Computed values

compound, case, method, remark, result
bare amorphous Al2O3, "recoil ejection of O from the surface, kick along the outward normal to the O atom, which has 3 O-Al bonds to the surface and lies 0.71 Å below the highest atom, 1.11 nm² cell at 0 K, one trajectory after a recoil of 12.44 eV", r2SCAN molecular dynamics, a learned potential made the glass, kinetic energy of the O along the normal (at 4.48 fs) 11.06 eV; kinetic energy of the O along the normal (at 9.44 fs) 8.01 eV; kinetic energy of the O along the normal (at 14.34 fs) 5.38 eV; kinetic energy of the O along the normal (at 21.62 fs) 3.24 eV; kinetic energy of the O along the normal (at 30.29 fs) 2.46 eV; kinetic energy of the O along the normal (at 40.03 fs) 1.88 eV
surface obtained by adding 8.4 O atoms per nm² to the bare (100) face of TiN, "recoil ejection of O from the surface, 11.04 eV O recoil perpendicular to and away from the surface, outermost site, 2 O–Ti surface bonds, cell area 0.71 nm², 0 K, one run", r2SCAN molecular dynamics, -, kinetic energy of the O along the normal (at 51.16 fs) 1.65 eV; kinetic energy of the O along the normal (at 62.3 fs) 1.48 eV